## a-SiO2 with a surface OH coverage of 4.1 per nm², reaction O-H* + Hf(NMe2)4 → O-Hf(NMe2)3* + HNMe2 (Hf(NMe2)4 = tetrakis(dimethylamido)hafnium) at a full inhibitor layer of 1,3-dimethylimidazol-2-ylidene (bound by IMe + H* → C5H9N2*; 0.7 per nm²), 1.45 nm² surface unit cell
optB88-vdW//r²SCAN+rVV10 results
remark: not checked against measurements; one patch of a glass that a learned potential made; the slab has a lower form
energy of the adsorbed products relative to the separated reactants: -2.35 eV
energy of the separated products relative to the separated reactants: -2.10 eV

## amorphous mixed oxide of indium, gallium and zinc in the atomic proportions 1:1:2, O atom (neighbours Zn at 1.90 Å (which has 3 O), Zn at 2.01 Å (4 O), Zn at 2.05 Å (4 O), In at 2.26 Å (5 O); 2.4 Å from the defect) at an O vacancy (charge +1; the missing O was bonded to 1 In, 1 Ga and 2 Zn; nearest metals Zn at 1.8 Å, Zn at 2.1 Å, In at 2.1 Å, Ga at 2.4 Å and Zn at 3.5 Å)
LAK on r²SCAN geometries results
remark: not checked against measurements; a learned potential made the glass; it may ionize in a larger cell; this form is never the stable one in HSE06
¹⁷O Fermi contact term: -77.0 MHz
¹⁷O hyperfine coupling A_xx (smallest-magnitude principal value): -64.0 MHz
¹⁷O HFC tensor principal value of intermediate magnitude: -64.0 MHz
principal ¹⁷O hyperfine coupling constant of largest magnitude: -103 MHz

## amorphous mixed oxide of indium, gallium and zinc in the atomic proportions 5:1:6, O atom (bonded to 1 In, 1 Ga and 1 Zn; 3.90 Å from the defect) at interstitial H (charge +1; as a hydroxyl; nearest metals Zn at 2.4 Å, Zn at 2.4 Å, In at 2.5 Å, Zn at 2.8 Å and In at 2.9 Å)
HSE06 on r²SCAN geometries results
remark: such values missed their lab check; a learned potential made the glass
electric quadrupole coupling constant C_Q of the O-17 nucleus: 4.44 MHz

## P21/c monoclinic phase of Hf0.5Zr0.5O2 with Mn dopants at 3.12% of cation sites and charge-neutralizing O vacancies at 1.56% of sites, 0 GPa, Zr16Hf15MnO63 quasirandom supercell, single configuration
GGA-PBEsol results
remark: not checked against measurements
shortest axis of the pseudocubic unit cell: 5.118 angstrom
intermediate pseudocubic lattice parameter: 5.187 angstrom
maximum pseudocubic lattice parameter: 5.287 angstrom

## Hf(HBr)(NH2)Br(a) → Hf(NH2)Br(a) + HBr(a), HfN(100), Hf/N termination
harmonic transition-state theory on RPBE//rev-vdW-DF2 results
remark: the program warned about an electronic state; freeing the products takes more than this barrier; only an estimate, as no saddle converged; a reactant or product has no intact minimum
log10 k_fwd (s⁻¹) at 200 °C: 12.2
log10 k_fwd (s⁻¹) at 300 °C: 12.3
log10 k_fwd (s⁻¹) at 400 °C: 12.4

## Mo(110)-(2×1) with 0.5 ML of O in threefold hollow sites, Si atom (in C3H7Cl2Si; bonded to C and 2 Cl, and to O of the surface) of reacted Si(nPr)Cl3 (split into C3H7Cl2Si (on O) and Cl (on Mo)), at a coverage of 0.89/nm²
r²SCAN ΔSCF on r²SCAN+rVV10 geometries results
remark: its lab check passed, but had no case like this; other products may be lower
silicon 2p3/2 electron binding energy below the Fermi level after calibration against a single experimental peak: 102.60 eV

## cubic ruthenium monosilicide (RuSi) in Pm-3m, No. 221, V_Ru–F complex
PBEsol on rescaled r²SCAN geometries results
remark: not checked against measurements
log₁₀(N_vac/N_host) for a trapped F fraction of 0.5 at T = 100 °C: -43.3
log₁₀(N_vac/N_host) for a trapped F fraction of 0.5 at T = 400 °C: -24.7
log₁₀(N_vac/N_host) for a trapped F fraction of 0.5 at T = 800 °C: -16.0

## in-plane N_Te + V_Te pair in a suspended 2H-MoTe2 monolayer
rev-vdW-DF2 results
remark: such values missed their lab check
trap level E_t − E_v (-/2-): 1.70 eV
trap depth E_c − E_t (-/2-): -0.59 eV
ε(-1/-2) − E_vac: -3.38 eV

## gas-phase abstraction Ru(dmbd)(CO)3 + H → Ru(CH3C(CH2)C(CH2)CH2)(CO)3 + H2, dmbd: 2,3-dimethylbutadiene
ωB97X-D3(BJ) results
bond length r(C–H) (reactant 1, reacting bond): 1.10 angstrom
Mayer bond order of the reacting C-H bond in the first reactant: 0.96
q_Hirshfeld(Ru) in the first reactant: 0.29 e
Hirshfeld partial charge on C at the reaction center of the first reactant: -0.11 e

## amorphous In-Zn oxide (In:Zn = 1:1), O atom (neighbours In at 2.11 Å (which has 5 O), In at 2.30 Å (6 O), In at 2.31 Å (6 O), Zn at 2.45 Å (5 O)), defect-free, quenched sample 2
LAK ΔSCF on r²SCAN geometries results
remark: not checked against measurements; a learned potential made the glass
O 1s BE shift vs. mean O BE of the defect-free film: -0.34 eV

## clean Ru(0001) surface, MoO2Cl2 adsorbed on a full inhibitor layer of (dimethylamino)trimethylsilane (bound by SiMe3(NMe2) → SiC5H14N* + ½ H2; 1.9 per nm²), 1.57 nm² surface unit cell
transition-state theory on optB88-vdW//r²SCAN+rVV10 results
remark: not checked against measurements; it binds more strongly between the inhibitors; with estimated vibrations
Arrhenius desorption activation energy of the intact molecule at 400 °C: 0.85 eV
log10 of the rate constant for non-dissociative desorption in s⁻¹ at 250 °C: 9.2
log10 of the rate constant for non-dissociative desorption in s⁻¹ at 400 °C: 11.0
log10 of the rate constant for non-dissociative desorption in s⁻¹ at 550 °C: 12.2

## TiO2 (brookite, 8 f.u.) with La-for-Ti substitution (×2) and O vacancy (×1), lowest-energy configuration found, zero stress, space group P1
HSE06 on r²SCAN+rVV10 geometries results
remark: not checked against measurements; the brookite cell is probably only metastable; the brookite cell is partly reconstructed; the brookite cell's phonons weren't tested
calculated bandgap energy: 4.44 eV

## sapphire (aluminium oxide), F–vacancy complex (F_{O}–V_{Al}), charge -1, spin 1/2, about C1 symmetry, nucleus: Al with 6 O at 1.85 to 1.97 Å, 4.01 Å from the atom with the most spin
PBEsol on HSE06 geometries results
e²qQ/h of ²⁷Al: 2.28 MHz
spin density integrated over the atom's Voronoi cell: 0.006 electrons

## Si(111), with one H on each top Si atom, then modified (added HCl: 1.7 per nm²), recoil ejection of SiH2 from the surface, kick along the outward normal to the group SiH2 as a whole, which has 2 Si-Si bonds to the surface and whose Si lies 0.93 Å below the highest atom, 1.15 nm² cell at 0 K, one trajectory after a recoil of 6.658 eV
r²SCAN molecular dynamics results
force on the SiH2 group directed back towards the surface at 8.31 fs: 2.67 eV/Å
force on the SiH2 group directed back towards the surface at 17.41 fs: 3.44 eV/Å
force on the SiH2 group directed back towards the surface at 27.21 fs: 3.31 eV/Å
force on the SiH2 group directed back towards the surface at 41.74 fs: 2.00 eV/Å
force on the SiH2 group directed back towards the surface at 64.78 fs: 0.3 eV/Å

## 3C-SiC (F-43m) with As on 1.56% of the C sites (7.6×10²⁰ cm⁻³), periodic array of neutral dopants, at the undoped r2SCAN lattice, no spin-orbit coupling
TASK on r²SCAN geometries results
remark: not checked against measurements; the Fermi level is uncertain
penetration of the Fermi level into the conduction band: 0.415 eV

## hexagonal carborundum (SiC) in P6_3mc, No. 186, polytype 4H, balanced biaxial tensile strain parallel to (10-10), thickness free to relax
r²SCAN results
remark: past the first instability in r2SCAN; on a coarse k-mesh that may miss the band edges
E_g at the highest stress reached with r2SCAN: 0.88 eV

## polar Pca2₁ phase of ZrO2 with 6.25 cat.% Al and compensating vacancies on 1.56% of O sites, (001)-oriented film, ε = -1% (biaxial), one Zr30Al2O63 special quasirandom structure, monodomain, x1 along the long cell axis, x3 along P referenced to fluorite
r²SCAN+rVV10 results
remark: not checked against measurements
elastic stiffness coefficient c11 (Voigt notation): 348 GPa
elastic stiffness coefficient c22 (Voigt notation): 389 GPa
elastic stiffness coefficient c33 (Voigt notation): 401 GPa
elastic stiffness coefficient c23 (Voigt notation): 136 GPa
elastic stiffness coefficient c13 (Voigt notation): 103 GPa
elastic stiffness coefficient c12 (Voigt notation): 147 GPa

## Ni2Si in Pnma, (102) surface, outer planes as cut: Ni/Ni/Si/Si at depths of 0.0/0.5/0.7/0.8 Å, axes: 5.0 × 3.7 × 7.0 Å
rev-vdW-DF2 results
remark: not checked against measurements
work function Φ: 4.88 eV
experiment: Ni2Si (Pnma): work function 4.79 eV (polycrystal)

## fourth transition state in the aqueous cleavage of the Si-N bond of Si(NH2)3-NHSi(OH)3 (a cluster model of silicon nitride) by water, 3 further explicit waters, in pure water, associative path; at this point: H transfer
B3LYP-D4/C-PCM results
Si–N distance to the leaving group: 1.972 angstrom
unsigned wavenumber of the imaginary mode: 841 cm-1

## RuAl in Pm-3m, step along [010] on the Al-ended (100) surface, unreconstructed, one layer high, from the vicinal (501) surface with terraces 14.9 Å wide, lowest-energy edge termination in PBEsol at midway chemical potentials, whose least coordinated atom is Al with 6 neighbours, with 0.5 more Al atoms per period than the crystal and its terraces would have
LDA on rescaled PBEsol geometries results
remark: the same calculation in r2SCAN+rVV10 missed its lab check
step energy per repeat unit at the midpoint of the pure-element chemical potential limits: 934 meV
step line energy at the midpoint of the chemical potential range bounded by the pure elements: 315.4 meV/Å
ruthenium-rich step-edge formation energy per repeat (μ_Ru at its pure-element value): 1248 meV
aluminum-rich step-edge formation energy per repeat (μ_Al at its pure-element value): 620 meV

## [Cu(SO4)2(H2O)4]²⁻ anion in water, octahedral, doublet, ligand bound by 2 sulfuryl O; ligand, in any protonation state: sulfate
ωB97M-V/SMD//B3LYP-D4 with no outer waters results
Wiberg bond order from Cu to the ligand's sulfuryl O: 0.22
lowest Cu–O(H2O) WBI: 0.06
Cu–H₂O Wiberg bond order (highest value): 0.17

## Ni(CO)⁻ formation from gaseous Ni(C2H4)(CO) by electron-induced dipolar dissociation with loss of C2H4⁺
PBE0-D3(BJ)//ωB97X-D3(BJ) results
remark: not checked against measurements
reaction threshold energy from thermochemistry at 0 K: 11.32 eV

## cubic niobium metal (Nb) in Im-3m, No. 229, free-standing wire, 0.63 nm across and running along [110],, temperature 300 K, axial current flow, 8 atoms in the 1D unit cell
PBEsol + non-self-consistent spin-orbit coupling on rescaled r²SCAN geometries results
remark: not checked against measurements; very sensitive to the Fermi level
conductance in the ballistic limit: 2.95 G₀
ballistic conductance per unit area: 0.750 ×10¹⁵ S/m²
(G_bal/A)/(G_bal/A)_bulk: 0.392
electrical conductivity normalized to the bulk value for the same constant relaxation time: 0.237

## Au/Cu(100) surface alloy with 0.25 ML Au in the top layer
r²SCAN+rVV10 results
remark: the added element's arrangement is assumed
mean d-band energy of surface-layer Au relative to the Fermi energy: -4.26 eV
mean d-band energy of surface-layer Cu relative to the Fermi energy: -2.52 eV